Calculated properties

Al8SrY3 (space group R3m) was studied in r²SCAN, where its formation enthalpy equals -0.48 eV/atom.
CeO4Th (space group P4/mmm) was studied in r²SCAN, where its formation enthalpy equals -3.95 eV/atom.
Ca3GaO (space group Pm-3m) was studied in r²SCAN, where its formation enthalpy equals -1.52 eV/atom.
Within r²SCAN, ordered K1.5Na0.5HfS3 (space group C2/m) is found to have a formation enthalpy of -1.74 eV/atom.
Cm2Cl5 (space group C2/c) was studied in r²SCAN, where its formation enthalpy equals -2.40 eV/atom.
Hf4Zn (space group I4/mmm) was studied in r²SCAN, where its formation enthalpy equals -0.08 eV/atom.
Ce2Cl3O (space group C2/m) was studied in r²SCAN+U, where its formation enthalpy equals -2.98 eV/atom.
Ag2AuZn2 (space group Immm) was studied in r²SCAN, where its formation enthalpy equals -0.05 eV/atom.